DFT (r2SCAN) run on GaInAg (#47) finished: closest Ga–Ga contact distance = 2.54 angstrom, d_NN(Ag–Ga) = 2.81 angstrom, closest In–In contact distance = 2.84 angstrom